Task: estimate the HSE06 on r2SCAN geometries result for an In atom (bonded to 4 O; 3.83 Å from the defect) at an O vacancy holding one H (charge +1; as H on metal; the missing O was bonded to 3 In; nearest metals In at 2.0 Å, In at 2.2 Å, In at 2.3 Å, Ga at 3.2 Å and Zn at 3.6 Å) in low-density a-InGaZnO4 model with ρ = 4.75 g·cm⁻³ (remark: such values missed their lab check, which had only other elements; a learned potential made the glass).
Answer: quadrupole coupling constant C_Q of ¹¹⁵In -125 MHz